First-principles data

Task: estimate the r2SCAN + Kubo-Greenwood on PBEsol geometries result for a random distribution of F on the Si sublattice of titanium disilicide (TiSi<sub>2</sub>) (space group Fddd) (mean over directions with stationary atoms, defect-to-lattice-site ratio 6.2:100, or 9% of the silicon positions) (remark: many defects may have changed form on relaxing).
Answer: residual electrical resistivity 142 uOhm cm and ratio of residual resistivity ρ<sub>0</sub> to defect content 23 μΩ cm per % of sites